DFT results

Formula; Case; Theory; Remark; Hf 4f7/2 core-level binding energy (CLBE, from the surface's pre-adsorption vacuum level, aligned to one measured peak) [eV]
aminated m-HfO2(001) surface with bridging NH2 and bridging OH coverages of 3.8 and 3.8 nm⁻², respectively; "surface Hf atom (bonded to 5 O and N, and to O of the adsorbate; 1.2 Å below the adsorbate-free surface's top heavy atom) beside intact adsorbed HCOOH, coverage 0.95 per nm²"; HSE06 ΔSCF on r2SCAN+rVV10 geometries; "its lab check passed, but had no case like this; the surface is metastable, as it has a lower form; its calibration, in a metal, may not carry over; at best metastable, as a reacted form is lower; less sure for a transition metal in a compound"; 20.69